Simulation summary

Task: estimate the r²SCAN result for monoclinic Hf$_{0.5}$Zr$_{0.5}$O$_2$, space group P21/c, doped with gallium (12.5% of cation sites) and containing 3.12% compensating oxygen vacancies (+2% biaxial strain relative to the polar phase's (001) plane, lowest-energy orientation for this phase, one Hf$_{14}$Zr$_{14}$Ga$_4$O$_{62}$ SQS cell) (remark: not checked against measurements).
Answer: short lattice constant of the pseudocubic cell 5.109 Å, intermediate edge length of the pseudocubic cell 5.127 Å and longest edge of the pseudocubic cell 5.377 Å

Q: What does optB88-vdW//rev-vdW-DF2 give for the dissociation of SiH$_2$F* into SiHF* and H* on Si-terminated hexagonal MoSi$_2$(10$\bar{1}$1) (remark: the same calculation in rev-vdW-DF2 missed its lab check; the surface itself rearranges; a pose with a barely broken bond is lower)?
A: The activation barrier relative to the adsorbed reactant is 0.09 eV.

Task: estimate the ωB97M-V//ωB97X-D3(BJ) result for the gas-phase reaction MoCl$_2$Br$_2$⁻ → MoClBr$_2$⁻ + Cl (remark: not checked against measurements).
Answer: D(0 K) 3.64 eV

Q: What does LDA give for rutile-phase TiO$_2$ containing 2 Al in place of Ti and 1 vacant O site per 16 formula units (most stable configuration found, (101)-oriented film at 50% of the strain needed to lattice-match RuO$_2$, P1 symmetry, axes of the ideal rutile cell) (remark: not checked against measurements; the rutile cell can't hold a distortion that may lower it; for one orientation of the dopants; undoped rutile TiO2 comes out much too soft; includes local shifts around the defects)?
A: The mean Ti polar displacement along the a axis is 0.034 Å, the average Ti polar off-centering along b is 0.033 Å and the average polar shift of Ti in the c direction is 0.000 Å.

Q: What does r²SCAN give for a W$_{\mathrm{Sn}}$ center in rutile SnO$_2$ (most stable geometry for each charge state) (remark: the supercell may bias an open shell's anisotropy; not checked against measurements)?
A: The minimum principal component of the elastic dipole tensor, charge state +1, Fermi level at the valence band maximum (positive for expansion) is -6.2 eV, the intermediate principal value of the elastic dipole tensor (positive = expansive) for charge state +1, Fermi level at the VBM is -4.6 eV and the maximum principal elastic dipole, charge +1, E$_F$ − E$_{VBM}$ = 0 (positive for expansion) is -2.1 eV.

Q: What does LAK on r2SCAN geometries give for an O atom (bonded to 1 Ga and 3 Zn; 3.01 Å from the defect) at interstitial H (charge -1; as H on metal; nearest metals Zn at 1.6 Å, Zn at 1.7 Å, Ga at 2.3 Å, Zn at 2.8 Å and In at 3.1 Å) in a-In–Ga–Zn–O with cation ratio In:Ga:Zn = 1:3:6 (remark: such values missed their lab check; a learned potential made the glass; usually not the lowest form at this charge)?
A: The ¹⁷O quadrupole coupling constant (C_Q) is 2.35 MHz.

Task: estimate the HSE06 result for Fe on C's site in 3C-SiC (F-43m) (with the pure elements as reservoirs) (remark: a hybrid suits this metal reservoir poorly; not checked against measurements).
Answer: formation energy (E$_F$ = E$_g$/2) 5.10 eV, thermodynamically stable charge state at E$_F$ = E$_{VBM}$ + E$_g$/2 2 e, charge-state +3 formation energy (E$_F$ at the VB maximum) 2.44 eV, charge-state +2 formation energy (E$_F$ at the VB maximum) 2.87 eV, charge-state +1 formation energy (E$_F$ at the VB maximum) 4.03 eV and charge-state 0 formation energy (E$_F$ at the VB maximum) 5.93 eV

Task: estimate the HSE06-D3(BJ)//r2SCAN+rVV10 result for the reaction C4H10O3P* + H* → C4H10 + HO3P* at a full inhibitor layer of butylphosphonic acid (bound by BuPO3H2 + OH* → PC4H10O3* + H2O; 5.4 per nm²) on a-Al$_2$O$_3$ slab with 7.2 surface OH per nm² (cell footprint 1.11 nm²) (remark: r2SCAN+rVV10 missed its lab check on layers' densities and losses; one patch of a glass that a learned potential made; other bonds change too; the slab has a lower form).
Answer: energy of reaction to the adsorbed products -1.18 eV, reaction energy with products at infinite separation -1.01 eV and ΔE$_{des}$ (gaseous product) 0.16 eV

Q: What does rev-vdW-DF2//r2SCAN+rVV10 give for H2 adsorbed on NiAl(110) (clean surface) (cell footprint 0.92 nm²) (remark: not checked against measurements)?
A: The molecular adsorption energy (negative if bound) is 0.09 eV.

Q: What does optB88-vdW//rev-vdW-DF2 give for breakdown of Mo(PF$_3$)$_2$ already adsorbed on molybdenum (110) into Mo(PF$_3$)* and PF$_3$* (remark: this method puts whole depositions too far uphill)?
A: The Δ$_r$E for separately adsorbed species is 0.37 eV.

Q: What does scalar-relativistic r2SCAN give for the Ag + Ta system (two neutral atoms in free space) (lowest-energy state found, with respect to the isolated atoms) (remark: not checked against measurements)?
A: The interaction energy at a separation of 0.4 Å is 7708.4 eV, the interaction energy at a separation of 0.45 Å is 5326.3 eV, the interaction energy at a separation of 0.5 Å is 3755.4 eV, the interaction energy at a separation of 0.6 Å is 2016.8 eV, the interaction energy at a separation of 0.7 Å is 1150.7 eV and the interaction energy at a separation of 0.8 Å is 670.0 eV.

Task: estimate the optB88-vdW//rev-vdW-DF2 result for the reaction Ru(dmpd)2(g) + 9 H2(g) → Ru(s) + 4 C2H4(g) + 6 CH4(g) (dmpd: 2,4-dimethylpentadienyl) (remark: this method missed its lab check, putting depositions too far uphill).
Answer: reaction energy (electronic) -4.69 eV, free energy of reaction, ΔG$_r$, at 200 °C and a partial pressure of 1 bar for each gas -4.76 eV, free energy of reaction, ΔG$_r$, at 300 °C and a partial pressure of 1 bar for each gas -5.01 eV and free energy of reaction, ΔG$_r$, at 400 °C and a partial pressure of 1 bar for each gas -5.21 eV

Q: What does TASK on r2SCAN geometries give for β-Ga$_2$O$_3$:Al (C2/m) with [Al] = 1.6×10²¹ cm⁻³ (4.17% of the Ga sites) (ordered neutral dopants, site CN = 6 (O neighbors), undoped-host lattice (r2SCAN), site sym. m, w/o SOC) (remark: the same calculation in HSE06 missed its lab check; another form is close in energy, and other methods may prefer it)?
A: The calculated doping-induced band gap change between the host-like band edges is 0.031 eV.

Q: What does HSE06 give for B on Si's site next to interstitial Co in diamond cubic Si (Fd-3m) (charge 0, spin 1, about C3v symmetry, nucleus: Si with 1 B at 2.09 Å and 3 Si at 2.39 Å, 4.26 Å from the atom with the most spin)?
A: The Voronoi spin population of the atom is -0.002 electrons, the l = 0 projected spin population in the atom's PAW sphere is -0.001 electrons, the local p-channel spin population (PAW-sphere projection) is -0.002 electrons and the N$_d$↑ − N$_d$↓ in the atom's PAW sphere is 0.001 electrons.

Q: What does r²SCAN give for an In atom (neighbours O at 2.10, 2.14, 2.18, 2.30 and 2.50 Å; H at 1.83 Å; nearest metal In at 3.17 Å; 1.83 Å from the defect) at an O vacancy holding two H (charge +2; as one H on metal and a hydroxyl; the missing O was bonded to 4 In; nearest metals In at 2.1 Å, In at 2.2 Å, In at 2.7 Å, In at 3.1 Å and In at 3.5 Å) in amorphous indium-zinc oxide (2:1 In:Zn) (remark: such values missed their lab check, which had only other elements; a learned potential made the glass)?
A: The indium-115 quadrupolar coupling C_Q is 358 MHz and the asymmetry parameter η of the electric field gradient tensor is 0.22.

Q: What does HSE06 on r2SCAN geometries give for an O atom (bonded to 1 In, 1 Ga and 1 Zn; to 1 In, 2 Ga and 1 Zn without the defect; 2.34 Å from the defect) at an O vacancy (charge +2; the missing O was bonded to 1 In, 1 Ga and 1 Zn; nearest metals In at 2.2 Å, Ga at 2.4 Å, Zn at 2.7 Å, Zn at 2.8 Å and In at 3.2 Å) in amorphous InGaZnO$_4$ (a-InGaZnO$_4$) (remark: such values missed their lab check; a learned potential made the glass)?
A: The ¹⁷O quadrupole coupling constant (C_Q) is 6.30 MHz.